Computed values

According to HISS+SOC, ScMo5 (P4/mmm, no. 123) has a calculated band gap of 0.00 eV.